{"compound": "InGaZnO4 (indium gallium zinc oxide)", "space_group": "P2/m", "system": "Co_Ga, ordered cations, spin moment of 4 μB in the 0 charge state and 3 μB in the -1 charge state", "method": "HSE06", "acceptor ionization energy (0/-1) [eV]": 2.09, "(0/-1) CTL below the CBM [eV]": 0.93}